Calculated properties

When Ag₈In [I4/mmm, tetragonal] is calculated with r²SCAN, the formation enthalpy is -0.02 eV/atom.
When ordered PtSe₁.₅S₀.₅ [P-3m1, trigonal] is calculated with LDA (remark: doubtful: it includes the strain energy of another functional's geometry), the alloy formation enthalpy from the P-3m1 parent compounds PtSe₂ and PtS₂ is 6.863 meV/atom.
We ran SCAN on the (010) surface of MgHgS2 [Cm] (10.3 Å film) and found that its E_vac − E_CBM is 4.25 eV.
We ran PBEsol on a neutral vanadium vacancy defect (Va_V) (site 2 of 2) in RbVSe₂ [Fddd, orthorhombic] (32-atom cell) and found that its average outward movement of the atoms coordinating the defect site is 0.086 Å and its maximum host-atom displacement is 0.230 Å.
When a nanosheet of Sn₃S₄Se₂ [R3, rhombohedral] (2 layers) is calculated with HSE06+D3 (remark: doubtful), the IP is 6.74 eV.
We ran r²SCAN on neutral interstitial sulfur (Sᵢ) in Sn₄Ge₂S₃Te₃ [Pm, monoclinic] (24-atom cell, from the pure elements) and found that its defect formation enthalpy ΔHf is 0.62 eV.
We ran PET-OMAD-S (machine-learned potential) on Hf₅Ru₆Sn [Immm, orthorhombic] and found that its formation enthalpy is -0.73 eV/atom.
When bismuth on the lead site (BiPb) (site 1 of 3) in Pb₆Se₅Te [P-3m1, trigonal] (1 in 18) is calculated with LDA (remark: doubtful: it includes the strain energy of another functional's geometry), the substitution energy is 0.76 eV.
When La substituting for Ta (site 1 of 2) in BiTaO4 [P-1] (1 in 4) is calculated with DD-RSH-CAM, the calculated gap between the highest occupied and lowest unoccupied levels is 2.914 eV.
We ran rev-vdW-DF2 on germanium on the silicon site (GeSi) (site 4 of 6) in Si₁₁C [P-4m2, tetragonal] (1 in 44) and found that its density of electronic states g(E) within roughly 0.4 eV on either side of the Fermi level is 0.053 states/eV per atom.
When a slab model of the (10-10) surface of MnNi₅ (about 7 Å thick ({11-20} on the underlying hexagonal axes)) is calculated with r²SCAN, the magnetization M is 1.22 μB/atom.
We ran r²SCAN on a slab model of the (10-11) surface of zirconium diboride (about 13 Å thick, with Hf for the outermost Zr) and found that its workfunction is 4.33 eV.
We ran r²SCAN on CaZn₂AlSi (010) [Imm2, orthorhombic] (12.3 Å film) and found that its workfunction is 3.83 eV.
We ran GAM on the (100) surface of TaPtNiCu [I-4m2] (3.8 Å film) and found that its workfunction is 4.66 eV.
When a neutral oxygen vacancy defect (VO) (site 3 of 3) in gallium oxide [R3m, rhombohedral] (35-atom cell) is calculated with r²SCAN, the average outward movement of the atoms coordinating the defect site is 0.075 Å and the maximum host-atom displacement is 0.318 Å.
We ran r2SCAN+rVV10 on manganese on the cadmium site (MnCd) in Cd₂GeAs₄ [Pnma, orthorhombic] (1 in 8) and found that its calculated max. energy gap near EF is 0.281 eV and its calculated gap between the highest occupied and lowest unoccupied levels is 0.281 eV.